Simulation summary

ωB97M-V//ωB97X-D3(BJ) gives the gas-phase abstraction ScBr3 + CH3 → ScBr2 + CH3Br (remark: this method missed its lab check on activation energies; the saddle lies below the separated products) an activation enthalpy at 298 K relative to the separated reactants on the doublet surface of 73.1 kJ/mol. binary-encounter-Bethe (BEB) theory on G0W0 levels//ωB97X-D3(BJ) gives gaseous Fe(C2Me2)(CO)4 (name: (2-butyne)tetracarbonyliron) (remark: not checked against measurements) a total ionisation cross section σ_ion for 8 eV electrons of 0.0227 Å², a total ionisation cross section σ_ion for 10 eV electrons of 0.628 Å², a total ionisation cross section σ_ion for 12 eV electrons of 1.56 Å², a total ionisation cross section σ_ion for 15 eV electrons of 2.96 Å², a total ionisation cross section σ_ion for 20 eV electrons of 7.79 Å² and a total ionisation cross section σ_ion for 30 eV electrons of 15.9 Å². optB88-vdW//rev-vdW-DF2 predicts that the reaction C2H6* → 2 CH3* on Al-terminated D023-ZrAl3(110) (remark: the same calculation in rev-vdW-DF2 missed its lab check) has an activation energy from the adsorbed reactant of 2.60 eV and a transition-state energy referenced to the vapour-phase reactant of 2.34 eV. DFT-r2SCAN gives Ag diffusion via vacancies in Mo2C (Pbcn) (Mo-site substitution plus Mo vacancy, a < c < b cell convention, element-rich limits at the elemental phases or spontaneous vacancy onset, ignoring other compounds) (remark: this method missed its lab check; diffusion in real samples may be far faster) an activation energy of diffusion with equilibrium vacancies, Mo-rich of 5.05 eV and an activation energy of diffusion with equilibrium vacancies, C-rich of 4.79 eV. DFT-r2SCAN gives an In atom (bonded to 5 O; 3.94 Å from the defect) at an O vacancy holding two H (charge +2; as one H on metal and a hydroxyl; the missing O was bonded to 1 In and 2 Ga; nearest metals Ga at 1.9 Å, In at 2.1 Å, Ga at 2.5 Å, In at 3.1 Å and Ga at 3.5 Å) in amorphous mixed oxide of indium, gallium and zinc in the atomic proportions 2:3:1 (remark: such values missed their lab check, which had only other elements; a learned potential made the glass) a C_Q (e²qQ/h) of ¹¹⁵In of 219 MHz and an EFG asymmetry parameter η of 0.47. DD-r²SCAN predicts that C on O's site next to C on O's site in HfZrO4 (Pc) (an ordered alloy, in its lowest form at each charge) (remark: its two charges lie on unlike sites or axes; not checked against measurements) has an E(2+/0) - E_VBM of 3.80 eV, a ∂(ε(+2/0) − E_VBM)/∂P of 0 meV/GPa and a pressure coefficient of EC − ε(+2/0) of 14 meV/GPa. DFT-PBEsol gives the band of the O-H stretch of OH bonded to Si (one mode per cell) at the reacting site before the step O-SiMe3* + WF6 → O-WF5* + SiMe3F (earlier: SiMe3(NMe2) binds at O-H and loses NMe2 as HNMe2) on α-cristobalite SiO2(101) with 4.9 single silanols per nm² (1.6 nm² cell) (remark: such values missed their lab check in r2SCAN+rVV10) a vibrational frequency in the harmonic approximation of 3652 cm-1. DFT-r2SCAN predicts that Pt on Ge's site in diamond-cubic Ge (Fd-3m) (at the measured lattice, charge 0, atom: Ge with 1 Pt at 2.39 Å and 3 Ge at 2.44 to 2.49 Å, 2.4 Å from the defect) (remark: the ground state's spin is unsure) has a QTAIM atomic charge of Ge in the ground state of 0.24 e and a Δq_Bader(Ge) relative to the pristine bulk of 0.24 e. ωB97M-V/C-PCM//B3LYP-D4 predicts that the aqueous cleavage of the Ge-O bond of Ge(GeH3)2(OH)-OGeH3 (a cluster model of germanium's native oxide) by HF (3 further explicit waters, etchant at 1 mol/L, associative path) (remark: this method missed its lab check) has a G_rel of the reactant complex (RC) at 25 °C, with the infinitely separated reactants set to zero of 17.3 kJ/mol, a first transition-state free energy with respect to infinitely separated reactants (germanium–fluorine bond formation and hydrogen transfer, 25 °C) of 53.4 kJ/mol, a Gibbs free energy change for forming the intermediate adduct from the separated reactants at 25 °C of 19.0 kJ/mol, a free energy of the second transition state (Ge–O bond breaking) relative to the isolated reactants at 25 °C of 19.7 kJ/mol and a ΔGPC relative to isolated reactants (T = 25 °C) of 14.6 kJ/mol. DFT-r2SCAN gives a C_O center in HfO2 (Pca21) (oxygen site having 4 hafnium neighbours, mean distance 2.18 Å, excess of spin-up over spin-down worth 0 μB at charge +2 and 1 μB at charge +1, charge +1 relaxed to a metastable form) (remark: it has rearranged away from the named sites; this method missed its lab check) an E(2+/1+) - E_VBM of 3.67 eV and an E_CBM - E(2+/1+) of 1.27 eV. RPBE//rev-vdW-DF2 predicts that the reaction Ru(acac)2(CO)2* → Ru(CH3C(O)CC(CH3)O)(acac)(CO)2* + H* on Al-terminated RuAl(100) precovered with 1.9 CH3CH(CH2)CH3 per nm² (1.61 nm² cell, acac: acetylacetonate) (remark: any barrier to entering the layer is left out) has a transition-state energy referenced to the vapour-phase reactant of -0.01 eV. DFT-HSE06 predicts that a vanadium atom occupying a Nb lattice site in B-Nb2O5 (remark: less sure for a partly filled d or f shell; the host's gap is unsure; this method missed its lab check) has an E(0/1−) - E_VBM of 2.38 eV, an E_CBM - E(0/1−) of 1.70 eV, an E(1−/2−) - E_VBM of 3.18 eV and an E_CBM - E(1−/2−) of 0.90 eV. r²SCAN+rVV10//rev-vdW-DF2 predicts that the reaction Ru(CH2CHCHCH2)(PhEt)* → Ru(CH2CHCHCH2)* + PhEt* on Ru(0001) precovered with 5.0 O per nm² (1.59 nm² cell, PhEt: ethylbenzene) (remark: the same calculation in rev-vdW-DF2 missed its lab check on clean surfaces' barriers) has a transition-state energy referenced to the vapour-phase reactant of -2.96 eV and a difference in gas-referenced transition-state energy between the covered and clean surfaces (covered − clean) of 0.86 eV. DFT-r2SCAN gives a Ga atom (bonded to 5 O; 3.85 Å from the defect) at an O vacancy (charge +2; the missing O was bonded to 3 Ga; nearest metals Ga at 2.4 Å, Ga at 2.5 Å, Ga at 2.7 Å, Ga at 3.1 Å and Ga at 3.7 Å) in amorphous Ga2O3 (a-Ga2O3) (remark: such values missed their lab check; a learned potential made the glass; includes a lasting rearrangement of the glass) a C_Q(⁷¹Ga) of 10.6 MHz and an EFG asymmetry parameter η of 0.46. r²SCAN on HSE06 geometries gives Ca on Y's site next to Ge on Y's site in cubic Y2O3 (Ia-3) (charge +1, spin 1/2, on the Y site with 6 O at a mean 2.28 Å and the Y site with 6 O at a mean 2.28 Å, about C1 symmetry, nucleus: Y with 6 O at 2.20 to 2.46 Å, 2.23 Å from the atom with the most spin) a spin-up minus spin-down electron count in the atom's Voronoi cell of -0.013 electrons. B3LYP-D4/C-PCM gives the second intermediate in the aqueous cleavage of the Si-C bond of Si(OH)3-CH2Si(OH)3 (a cluster model of SiC or SiCO) by acid hydrolysis with H3O⁺ (3 further explicit waters, etchant at 1 mol/L, dissociative path; at this point: with the bond broken and nothing in its place) a Si–C distance to the leaving group of 6.331 Å. DFT-r2SCAN gives a Zn atom (bonded to 4 O; 3.86 Å from the defect) at an O vacancy holding two H (charge 0; as two H on metals; the missing O was bonded to 3 In and 1 Zn; nearest metals In at 2.2 Å, Zn at 2.2 Å, In at 2.3 Å, In at 2.5 Å and Ga at 3.2 Å) in amorphous mixed oxide of indium, gallium and zinc in the atomic proportions 4:1:1 (remark: not checked against measurements; a learned potential made the glass; with the core hole its sign may differ) an initial-state chemical shift of the Zn 1s binding energy from its mean in the defect-free film of 0.06 eV and an initial-state zinc 1s core-electron binding energy minus that of the same atom without the defect of 0.07 eV. r²SCAN on r²SCAN+rVV10 geometries predicts that the reaction Si-O + NH3 → Si-NH2 + H-O of one molecule with one Si-O bond in non-crystalline Y2Si2O7 (at a typical Si–O–Si linkage of 123°, breaking bond 1.67 Å, target Si bonded to 4 O, leaving O to 2 Si) (remark: barely checked against measurements; a learned potential made the glass; other bonds change too; probably about 0.2 eV too low, to judge by coupled cluster on molecules; the search is unsure in glasses with a metal) has an energy of the transition state with respect to the separated reactants (free molecule and glass) of 2.98 eV. DFT-r2SCAN predicts that Mg and Hf co-doped wurtzite GaN (8.33% and 8.33% of cation sites, respectively) ((0001) layer under equibiaxial strain of 0%, one Ga40Mg4Hf4N48 special quasi-random cell, domain-wall-free polarity inversion through the h-BN-like layered structure) (remark: the same calculation in r2SCAN+rVV10 missed its lab check; real films switch at far lower fields) has an Ec,int from the path's maximum slope, forward direction of 35.3 MV/cm and a backward intrinsic coercive field (maximum-slope estimate from the switching path) of 35.0 MV/cm. binary-encounter-Bethe (BEB) theory on G0W0 levels//ωB97X-D3(BJ) gives gaseous SnMeI3 (name: triiodo(methyl)tin) (remark: not checked against measurements) a ⟨σ_ion v⟩ for Maxwellian electrons at kT_e = 2 eV of 1.2e-15 m³/s, a ⟨σ_ion v⟩ for Maxwellian electrons at kT_e = 3 eV of 8.8e-15 m³/s, a ⟨σ_ion v⟩ for Maxwellian electrons at kT_e = 5 eV of 4.9e-14 m³/s and a ⟨σ_ion v⟩ for Maxwellian electrons at kT_e = 10 eV of 2.1e-13 m³/s. ωB97M-V/SMD//B3LYP-D4 with no outer waters gives the aqueous conversion of [WF(OH)5]²⁻ (octahedral, triplet) to [WO2F(OH)]²⁻ (square planar, singlet) (water gained or lost referenced to the liquid) (remark: not checked against measurements) a Gibbs energy change under standard-state conditions at 25 °C of 18.6 kJ/mol. harmonic transition-state theory on optB88-vdW//rev-vdW-DF2 gives Si3H8* → SiH3SiH2* + SiH3* on tetragonal WSi2(112) (Si-terminated) with 4.0 N(CH3)2/nm² preadsorbed (lateral cell area: 1.24 nm²) (remark: the same calculation in rev-vdW-DF2 missed its lab check on clean surfaces' barriers) a log10 of the forward rate constant in s⁻¹ at 200 °C of -9.4, a log10 of the forward rate constant in s⁻¹ at 300 °C of -5.9, a log10 of the forward rate constant in s⁻¹ at 400 °C of -3.4, a 300 °C reverse rate constant per site at unit coverages, log10(k/s⁻¹) of -9.2 and a log10 of the probability of reaction per impinging gas molecule at 300 °C, provided the layer does not block it of -17.6. DFT-HSE06 gives an O vacancy near the SiO2 interface on the polar faces of 4H-SiC (model 3) (0.6 Å into the amorphous SiO2 from interface 1, the Si face, (0001), of 4H-SiC against SiO2, total charge 0, reaction: Si-Si + H2 → Si-H + H-Si) (remark: one path at one site in one model; not checked against measurements) an activation energy of the forward reaction of 2.66 eV, an Ea,rev of 1.33 eV and an energy of reaction (final minus initial state) of 1.32 eV. DFT-HSE06 gives a Zn_Si-Te_Si pair in diamond cubic Si (Fd-3m) (minimum-energy configuration at every charge state) an algebraically smallest eigenvalue of Pij, the elastic dipole tensor, in the 0 charge state (positive if the crystal expands) of 7.5 eV, an intermediate principal elastic dipole component, charge 0 (sign convention: positive = expansive) of 9.3 eV and a P1 in the 0 charge state (elastic dipole principal values ordered P1 ≥ P2 ≥ P3, positive for dilatation of the crystal) of 9.3 eV. ωB97M-V/SMD//B3LYP-D4 predicts that the transition state in the aqueous cleavage of the Ge-Ge bond of GeH3-GeH3 (a cluster model of germanium) by HF2⁻ with NH4⁺ (3 further explicit waters, etchant at 1 mol/L, its parts already together, direct path with no adduct; at this point: Ge-F forms, Ge-Ge breaks and H transfer) has a Wiberg bond order between the central Ge and the leaving Ge of 0.07, a central Ge atomic charge (IAO) of 0.84 e, an intrinsic atomic orbital (IAO) charge of the departing germanium of -0.16 e and a Wiberg bond index of the forming Ge–F bond of 0.54. binary-encounter-Bethe (BEB) theory on G0W0 levels//ωB97X-D3(BJ) gives gaseous InCl2(NHtBu) (name: (tert-butylamido)dichloroindium) (remark: not checked against measurements) a ⟨σ_ion v⟩ for Maxwellian electrons at kT_e = 2 eV of 4.9e-16 m³/s, a ⟨σ_ion v⟩ for Maxwellian electrons at kT_e = 3 eV of 4.4e-15 m³/s, a ⟨σ_ion v⟩ for Maxwellian electrons at kT_e = 5 eV of 3.1e-14 m³/s and a ⟨σ_ion v⟩ for Maxwellian electrons at kT_e = 10 eV of 1.7e-13 m³/s. r²SCAN-D4/SMD//B3LYP-D4 gives NH3-assisted hydrolysis of the Si–N bond in the SiCN cluster model Si(CH2SiH3)(OH)2-NHSiH3 in aqueous solution (microsolvated by 3 extra waters, 1 mol/L etchant, associative route, not the most favorable path found) (remark: this method missed its lab check; ωB97M-V's Si-N barriers are far below those from measured etch rates) a largest free energy barrier at 25 °C measured from the reactants or any preceding minimum of 77.6 kJ/mol. ωB97X-D3(BJ) predicts that the gas-phase oxidative addition IrCp + H2O → IrHCp(OH) has an entropy of the singlet transition state relative to the separated reactants at 298 K and 1 bar of -164.4 J/(mol K) and a zero-point energy correction to the activation enthalpy from separated reactants (singlet pathway) of -0.3 kJ/mol. rev-vdW-DF2//r²SCAN+rVV10 gives the reaction O-H* + AlCl3 → O-AlCl2* + HCl (first ligand exchange) on hydroxylated monoclinic ZrO2(-111), with 2.3 terminal OH, 2.3 bridging OH and 2.3 H2O per nm² (lateral cell size 1.33 nm²) (remark: not checked against measurements; other bonds change too) an E_rxn (non-interacting reactants to non-interacting products) of -1.79 eV, a net energy change for adsorption plus surface reaction, starting from separated reactants and excluding product desorption of -2.43 eV and an energy required to desorb the gaseous product of 0.64 eV. DFT-r2SCAN predicts that an O atom (neighbours In at 2.07 Å (which has 3 O), Zn at 2.20 Å (4 O), In at 2.21 Å (6 O), In at 2.21 Å (6 O); 3.89 Å from the defect) at an O vacancy holding one H (charge 0; as H on metal; the missing O was bonded to 3 In; nearest metals In at 2.1 Å, In at 2.2 Å, In at 2.8 Å, In at 2.9 Å and In at 3.5 Å) in amorphous oxide of In and Zn in the atomic ratio 2:1 (remark: not checked against measurements; a learned potential made the glass; the structure isn't a minimum in HSE06; this form is never the stable one in HSE06) has an A_iso(¹⁷O) of -44.4 MHz, an oxygen-17 principal hyperfine parameter A of smallest magnitude of -29.1 MHz, a principal value of A(¹⁷O) with the second-largest magnitude of -29.5 MHz and a ¹⁷O hyperfine tensor eigenvalue of greatest magnitude of -74.7 MHz. RPBE//r²SCAN+rVV10 gives the reaction Ga(NH3)* + 3 F* → Ga vacancy + GaF3(NH3)(g) at a top Ga atom (originally bonded to 5 F) on non-crystalline GaF3 (A = 1.39 nm² per surface cell) (remark: not checked against measurements; one site of one small amorphous model) an energy required for desorption of the etch product of 1.12 eV. r²SCAN on HSE06 geometries gives a H_i-H_i pair in ZrSiO4 (I41/amd) (charge +1, spin 1/2, about C1 symmetry, nucleus: O with 1 Si at 1.61 Å and 2 Zr at 2.17 to 2.20 Å, 2.17 Å from the atom with the most spin) (remark: this charge is never the stable one; in a test radical the isotropic part was over 25% off the all-electron value) a Fermi contact hyperfine coupling a_iso of ¹⁷O of 0.61 MHz and an anisotropic ¹⁷O hyperfine coupling constant b (A∥ = a + 2b) of -1.99 MHz.